## MgO (Fm-3m), Al on Mg's site next to a vacancy of Mg, charge 0, spin 1/2, about Cs symmetry, nucleus: O with 6 Mg at 2.08 to 2.14 Å, 2.94 Å from the atom with the most spin, mean of 2 alike
HSE06 results
remark: HSE06, which gave the structure, may spread the hole too far; its structure isn't quite that of the measured centre
¹⁷O isotropic hyperfine coupling constant: -1.90 MHz
uniaxial hyperfine constant b of the oxygen-17 nucleus (A∥ = a + 2b): -4.58 MHz
¹⁷O quadrupole coupling constant: -0.61 MHz
asymmetry parameter of the electric-field-gradient (EFG) tensor: 0.61
Voronoi spin population of the atom: 0.025 electrons
site-projected net spin of p character (PAW sphere): 0.022 electrons

## monoclinic ZrO₂, O interstitial adjacent to a Si atom occupying a Zr lattice site, charge -1, spin 1/2, about C1 symmetry, nucleus: O with 1 O at 1.99 Å and 3 Zr at 2.16 to 2.17 Å, 1.99 Å from the atom with the most spin
PBEsol on HSE06 geometries results
remark: this charge is never the stable one
¹⁷O isotropic hyperfine coupling constant: -42.7 MHz
uniaxial hyperfine constant b of the oxygen-17 nucleus (A∥ = a + 2b): -65.7 MHz
¹⁷O quadrupole coupling constant: -5.12 MHz
Voronoi spin population of the atom: 0.415 electrons

## ferroelectric orthorhombic HfO₂, Zr atom occupying a Hf lattice site adjacent to a Si atom occupying a Hf lattice site, charge -1, spin 1/2, about C1 symmetry, nucleus: O with 1 Si at 1.69 Å, 1 Hf at 2.08 Å and 1 Zr at 2.26 Å, 1.69 Å from the atom with the most spin
DD-PBE0 on HSE06 geometries results
remark: the electron may be partly the host's own
¹⁷O isotropic hyperfine coupling constant: -35.1 MHz
uniaxial hyperfine constant b of the oxygen-17 nucleus (A∥ = a + 2b): -6.22 MHz
¹⁷O quadrupole coupling constant: -3.50 MHz
Voronoi spin population of the atom: 0.038 electrons

## HfSiO₄ (I4₁/amd), O vacancy defect adjacent to a Ti atom occupying a Hf lattice site, charge -2, spin 1, about Cs symmetry, nucleus: O with 1 Si at 1.61 Å, 1 Hf at 2.17 Å and 1 Ti at 2.21 Å, 2.21 Å from the atom with the most spin, mean of 2 alike
DD-PBE0 on HSE06 geometries results
¹⁷O isotropic hyperfine coupling constant: 2.24 MHz
uniaxial hyperfine constant b of the oxygen-17 nucleus (A∥ = a + 2b): -0.58 MHz
¹⁷O quadrupole coupling constant: -2.91 MHz
Voronoi spin population of the atom: 0.024 electrons

## theta-Al2O3 (C2/m), N on O's site next to N on O's site, charge -1, spin 1/2, on the O site with 3 Al at a mean 1.79 Å and the O site with 3 Al at a mean 1.79 Å, about C2h symmetry, nucleus: O with 3 Al at 1.75 to 1.87 Å, 3.04 Å from the atom with the most spin, mean of 2 alike
PBEsol on HSE06 geometries results
remark: this charge is never the stable one
¹⁷O isotropic hyperfine coupling constant: -2.62 MHz
uniaxial hyperfine constant b of the oxygen-17 nucleus (A∥ = a + 2b): -1.84 MHz
¹⁷O quadrupole coupling constant: 3.74 MHz
Voronoi spin population of the atom: 0.013 electrons

## HfZrO4 (Pc), W on Hf's site next to interstitial O, polar orthorhombic phase, Hf and Zr in alternate (001) planes, charge -1, spin 1/2, about C1 symmetry, nucleus: O with 1 W at 2.10 Å, 2 Zr at 2.22 to 2.38 Å and 1 Hf at 2.31 Å, 2.1 Å from the atom with the most spin
r2SCAN on HSE06 geometries results
remark: in a test radical the isotropic part was over 25% off the all-electron value
¹⁷O isotropic hyperfine coupling constant: -4.74 MHz
uniaxial hyperfine constant b of the oxygen-17 nucleus (A∥ = a + 2b): -4.96 MHz

## cubic Y2O3 (Ia-3), Ni on Y's site, charge -2, spin 1/2, on the Y site with 6 O at a mean 2.28 Å, about C1 symmetry, nucleus: O with 1 Ni at 2.01 Å and 3 Y at 2.22 to 2.31 Å, 2.01 Å from the atom with the most spin
DD-PBE0 on HSE06 geometries results
¹⁷O isotropic hyperfine coupling constant: -7.88 MHz
uniaxial hyperfine constant b of the oxygen-17 nucleus (A∥ = a + 2b): -2.56 MHz
¹⁷O quadrupole coupling constant: -2.07 MHz
Voronoi spin population of the atom: 0.004 electrons

## alpha-quartz SiO2 (P3221), F on O's site next to S on O's site, charge 0, spin 1/2, about C1 symmetry, nucleus: O with 2 Si at 1.62 Å, 3.3 Å from the atom with the most spin
DD-PBE0 on HSE06 geometries results
remark: this charge is never the stable one
¹⁷O isotropic hyperfine coupling constant: -6.78 MHz
uniaxial hyperfine constant b of the oxygen-17 nucleus (A∥ = a + 2b): -1.16 MHz
¹⁷O quadrupole coupling constant: -5.46 MHz
Voronoi spin population of the atom: 0.015 electrons

## beta-Ga₂O₃ (C2/m), O interstitial adjacent to a Sn atom occupying a Ga lattice site, charge 0, spin 1/2, on the Ga site with 6 O at a mean 2.00 Å, about C1 symmetry, nucleus: O with 2 Ga at 1.86 to 1.91 Å, 1 Sn at 2.05 Å and 1 O at 2.11 Å, 2.11 Å from the atom with the most spin
HSE06 results
remark: this charge is never the stable one
¹⁷O isotropic hyperfine coupling constant: -43.7 MHz
uniaxial hyperfine constant b of the oxygen-17 nucleus (A∥ = a + 2b): -38.5 MHz
¹⁷O quadrupole coupling constant: 2.24 MHz
asymmetry parameter of the electric-field-gradient (EFG) tensor: 0.64
Voronoi spin population of the atom: 0.208 electrons
s-projected spin magnetization within the atom's PAW sphere: 0.007 electrons

## alpha-quartz GeO₂ (P3₁21), Hf atom occupying a Ge lattice site adjacent to a F atom occupying an O lattice site, charge 0, spin 1/2, about C1 symmetry, nucleus: O with 2 Ge at 1.74 to 1.75 Å, 1.75 Å from the atom with the most spin
DD-PBE0 on HSE06 geometries results
remark: this charge is never the stable one
¹⁷O isotropic hyperfine coupling constant: -34.0 MHz
uniaxial hyperfine constant b of the oxygen-17 nucleus (A∥ = a + 2b): -14.2 MHz
¹⁷O quadrupole coupling constant: -7.60 MHz
Voronoi spin population of the atom: 0.078 electrons

## c-In₂O₃, N atom occupying an O lattice site adjacent to a Mg atom occupying an In lattice site, charge +1, spin 1/2, on the In site with 6 O at a mean 2.19 Å, about C1 symmetry, nucleus: O with 4 In at 2.14 to 2.24 Å, 2.72 Å from the atom with the most spin
HSE06 results
¹⁷O isotropic hyperfine coupling constant: -15.6 MHz
uniaxial hyperfine constant b of the oxygen-17 nucleus (A∥ = a + 2b): -6.24 MHz
¹⁷O quadrupole coupling constant: 1.72 MHz
asymmetry parameter of the electric-field-gradient (EFG) tensor: 0.22
Voronoi spin population of the atom: 0.035 electrons
s-projected spin magnetization within the atom's PAW sphere: 0.002 electrons

## InGaZnO4 (P2/m), Li on Zn's site next to Mg on Zn's site, Ga and Zn ordered in rows, charge +1, spin 1, about Cs symmetry, nucleus: O with 1 Ga at 1.92 Å, 1 Li at 1.99 Å and 1 Zn at 2.04 Å, with the most spin, mean of 2 alike
r2SCAN on HSE06 geometries results
remark: in a test radical the isotropic part was over 25% off the all-electron value
¹⁷O isotropic hyperfine coupling constant: -47.0 MHz
uniaxial hyperfine constant b of the oxygen-17 nucleus (A∥ = a + 2b): -56.7 MHz

## tetragonal SrTiO3 (I4/mcm), Mg on Ti's site next to interstitial H, charge 0, spin 1/2, about C1 symmetry, nucleus: O with 2 Ti at 1.95 to 1.98 Å and 3 Sr at 2.61 to 2.77 Å, 2.68 Å from the atom with the most spin
r2SCAN on HSE06 geometries results
remark: this charge is never the stable one; some of the distortion may be the host's own; in a test radical the isotropic part was over 25% off the all-electron value
¹⁷O isotropic hyperfine coupling constant: -10.8 MHz
uniaxial hyperfine constant b of the oxygen-17 nucleus (A∥ = a + 2b): -11.2 MHz

## rutile SnO2 (P42/mnm), F on O's site next to N on O's site, charge +1, spin 1/2, about C2v symmetry, nucleus: O with 3 Sn at 2.05 to 2.07 Å, 3.43 Å from the atom with the most spin, mean of 2 alike
r2SCAN on HSE06 geometries results
remark: in a test radical the isotropic part was over 25% off the all-electron value
¹⁷O isotropic hyperfine coupling constant: 0.20 MHz
uniaxial hyperfine constant b of the oxygen-17 nucleus (A∥ = a + 2b): -0.90 MHz